1. 4H-SiC, doped with 10^17.2 cm⁻³ Al, grown at 1200 °C with anion share 1: HSE06 defect energies in mass action log₁₀ of the hole density in cm⁻³ 16.52, chemical-potential supersaturation -0.779 eV